We ran DFT-HSE06 on rhombohedral Li4RaSb2 (R-3m) (biaxially strained by +0.5% in the (0001) plane) (remark: without LO-TO splitting) and found that its maximum zone-center phonon frequency (no LO-TO splitting) is 354 cm-1.